DFT results

DFT-LDA gives the (0001) face of Mn3Ir [P63/mmc, #194] (8.0 Å film) (remark: doubtful) a density of states within about 0.2 eV of the Fermi energy of 1.214 states/eV per atom.
GGA-PBEsol predicts that YSc2N3 [P-3m1, #164] has a cell length a of 3.256 Å, a c lattice constant of 7.974 Å, a ρ of 5.008 g/cm^3, an average nearest-neighbour interatomic distance of 2.287 Å and a closest atom–atom distance of 2.270 Å.
GGA-PBEsol predicts that a neutral Cd vacancy (V_Cd) in CdSiAs2 (cadmium silicon arsenide) [R3m, #160] (28-atom cell) has a density of states within about 0.4 eV of the Fermi energy of 0.319 states/eV per atom.
rev-vdW-DF2 gives a sheet of SnGeSe2 [P21/m, #11] (2 layers) an ionization potential (IP) of 4.93 eV.